Simulation summary

According to r2SCAN+rVV10, the (001) surface of LiCa2ICl3F (space group P-1) has a specific surface energy of 0.08 J/m². According to r2SCAN meta-GGA, YGeTe3 (space group P-31m, no. 162) has a heat of formation of -0.89 eV/atom. According to r2SCAN+rVV10, Ag2SiS3 (space group Cc) has a bulk modulus K of 46 GPa. According to r2SCAN meta-GGA, the (310) surface of K2Na13 (space group P42/mnm) has an E_vac − EF of 2.57 eV.